We ran r²SCAN+rVV10 with HSE06 band edges on a Cr$_2$AlC(0001) contact to hexagonal CdS(11-20), fit 3 (remark: this method failed a lab check: a barrier's change between two metals on one substrate) and found that its E$_c$ − E$_F$ at the interface is -0.0804 eV and its E$_F$ − E$_v$ at the interface is 2.27 eV.
We ran r²SCAN+rVV10 with HSE06 band edges on the NiAl(110)/CaZrO$_3$(001) (orthorhombic perovskite type) interface and found that its E$_c$ − E$_F$ at the interface is 1.67 eV.
When an AlB2-type YSi$_2$(10-10) contact to Ca$_3$BiN(110) is calculated with r²SCAN+rVV10 with HSE06 band edges (remark: this method failed a lab check: a barrier's change between two metals on one substrate), the E$_c$ − E$_F$ at the interface is 1.16 eV.
We ran r²SCAN+rVV10 with HSE06 band edges on the Ni(111)/SiO$_2$(001) (α-cristobalite structure) interface and found that its E$_c$ − E$_F$ at the interface is 3.40 eV. Experimentally, Ni on SiO2 (amorphous) has a Schottky barrier for electrons of 3.6 eV (film, relative to Al barrier set at 3.2 eV, MOS flat-band voltage).